rhombohedral SnYbF6 in R-3
functional: r²SCAN
unscreened plasma frequency: 0.78 eV
RMS Fermi velocity: 0.87 ×10⁵ m/s
ρλ: 112 ×10⁻¹⁶ Ω m²
lowest plasma frequency ω_p: 0.69 eV
ħω_p (max): 0.82 eV
resistivity scaling figure of merit ρλ for the best axis: 108 ×10⁻¹⁶ Ω m²

trigonal Sr2RaPo3 in P-3m1
functional: r²SCAN shifted to the HSE06 gap+SOC
n_∞: 2.60
electronic part of the relative permittivity (ε_el): 6.77
589 nm refractive index: 3.15
long-wavelength refractive-index anisotropy: 0.018
birefringence at 589 nm: 0.052
direct optical absorption onset E_onset at 1 μm⁻¹: 1.65 eV

tetragonal ZnIrBa2N in P4/mmm
functional: r²SCAN+rVV10
atomic volume: 24.9 Å³/atom

orthorhombic Pt3PdNb2 in Pmm2
functional: r²SCAN
ΔH_f: -0.70 eV per atom

cubic UTlO3 in Pm-3m
functional: r²SCAN+U
CBM effective mass: 2.20 m_0

cubic ZnIrRuGe in F-43m
functional: r²SCAN
density of states at the Fermi level: 0.26 per eV per atom

SrCo2Ga in R-3m
functional: r²SCAN
CIELAB lightness: 74
a* value: 3
CIELAB b*: 1
metric chroma C*_ab: 3

monoclinic Mo2Nb5Ta5 in C2/m
functional: r²SCAN
reflectivity (450 nm): 53 %
reflectivity (550 nm): 51 %
reflectivity (633 nm): 54 %
reflectivity (650 nm): 55 %

Fr3NbF8 in I-42m
functional: r²SCAN shifted to the HSE06 gap
n_∞: 1.60
electronic part of the relative permittivity (ε_el): 2.55
589 nm refractive index: 1.61
long-wavelength refractive-index anisotropy: 0.013
birefringence at 589 nm: 0.013
Abbe's number: 68

tetragonal RhMn2Zr3 in P4/mmm
functional: r²SCAN
manganese electric field gradient (V_zz): 0.94 ×10²¹ V/m²
electric field gradient asymmetry η at the manganese nucleus: 0.00
magnitude of the Mn quadrupole coupling constant: 7.51 MHz
position of the highest-frequency peak in the manganese NQR spectrum: 2.25 MHz
rhodium electric field gradient (V_zz): -5.01 ×10²¹ V/m²
electric field gradient asymmetry η at the rhodium nucleus: 0.00

monoclinic V2O5H2 in C2/m
functional: r²SCAN+U+rVV10
modulus of elasticity in shear: 35.8 GPa
elastic modulus (E): 94.4 GPa
Poisson coefficient: 0.32
crystal density: 3.58 g cm⁻³
bulk modulus under hydrostatic loading: 65.8 GPa
universal anisotropy index A^U: 5.3

monoclinic BiBa6Sb2At3 in C2/m
functional: r²SCAN+rVV10
atomic volume: 46.9 Å³/atom

Ra3In2Bi4 in C2/m
functional: r²SCAN+rVV10
indium electric field gradient (V_zz): -5.10 ×10²¹ V/m²
electric field gradient asymmetry η at the indium nucleus: 0.25
magnitude of the In quadrupole coupling constant: 95.3 MHz
position of the highest-frequency peak in the indium NQR spectrum: 15.8 MHz

tetragonal Cu2IBr in I-42d
functional: r²SCAN+rVV10
conduction-band density-of-states effective mass: 0.19 m_0
effective density of states in the conduction band at 300 K: 2.1e+18 cm^-3
energy separation to the next conduction band: 1.65 eV
hole effective mass: 1.1 m_0
density of states effective mass of holes: 2.6 m_0
hole effective density of states (Nv) at 300 K: 1e+20 cm^-3

BaCr2S3 in Cmcm
functional: r²SCAN
barium 5p occupation number per atom: 6.0
barium 5p band centre (filled states only, Fermi level at zero): -13.69 eV
chromium 3d occupation number per atom: 5.0
chromium 3d band centre (filled states only, Fermi level at zero): -2.33 eV
sulfur 3p occupation number per atom: 4.9
sulfur 3p band centre (filled states only, Fermi level at zero): -3.76 eV

CaPt5Sn2 in Immm
functional: r²SCAN
width of the hyperbolic frequency range: 0.00 eV
mean ε2 over 800–2500 nm (interband only, no Drude term): 40

trigonal lithium strontium germanate in P3_121
functional: r²SCAN
energy spacing of the two uppermost valence bands: 0.00 eV

hexagonal PrNHCl in P6_3mc
functional: r²SCAN
remark: 4f levels left out
formation energy relative to the convex hull: 0.0 meV per atom
crystal density: 4.39 g cm⁻³

monoclinic NbZr2Y3N6 in C2/m
functional: r²SCAN
yttrium 4d occupation number per atom: 1.6
yttrium 4d band centre (filled states only, Fermi level at zero): -3.94 eV
zirconium 4d occupation number per atom: 2.3
zirconium 4d band centre (filled states only, Fermi level at zero): -4.28 eV
niobium 4d occupation number per atom: 3.4
niobium 4d band centre (filled states only, Fermi level at zero): -3.54 eV

cubic SnZrF6 in Fm-3m
functional: HSE06
calculated minimum vertical gap between the valence and conduction bands: 5.57 eV
calculated band-gap energy (incl. SOC): 5.50 eV
calculated lowest direct bandgap including spin-orbit interaction: 5.50 eV

Sc6SeO12 in R-3
functional: r²SCAN shifted to the HSE06 gap
ordinary refractive index at 589 nm: 2.08
c-axis refractive index at 589 nm: 2.05

monoclinic UCrI6 in C2/m
functional: r²SCAN+U+rVV10
magnetic moment at the Cr site: 3.67 Bohr magnetons
magnetic moment at the U site: 2.22 Bohr magnetons

tetragonal Zn5CuPt4 in P4/mmm
functional: r²SCAN
reflectivity (450 nm): 52 %
reflectivity (550 nm): 62 %
reflectivity (633 nm): 66 %
reflectivity (650 nm): 67 %

PdAg4Au2 in Cmmm
functional: r²SCAN
unscreened plasma frequency: 6.72 eV
RMS Fermi velocity: 11.0 ×10⁵ m/s
ρλ: 12.3 ×10⁻¹⁶ Ω m²
lowest plasma frequency ω_p: 4.90 eV
ħω_p (max): 8.14 eV
resistivity scaling figure of merit ρλ for the best axis: 7.91 ×10⁻¹⁶ Ω m²